Q: What does r2SCAN give for MgCoRh2C (space group P4/mmm)?
A: The EFG V$_{zz}$ (Mg) is -0.50 ×10²¹ V/m², the magnesium electric field gradient (EFG) asymmetry parameter is 0.27, the unsigned quadrupole coupling constant (QCC) of Mg is 2.40 MHz, the Mg NQR frequency ν$_{NQR}$ (highest line) is 0.710 MHz, the EFG V$_{zz}$ (Co) is -6.37 ×10²¹ V/m² and the cobalt electric field gradient (EFG) asymmetry parameter is 0.30.